First-principles data

## CrGeO4 (No. 109)
r2SCAN+rVV10 results
mean atomic volume: 9 Å³/atom

## PbMnO3 (No. 99)
r2SCANh results
mean atomic volume: 12 Å³/atom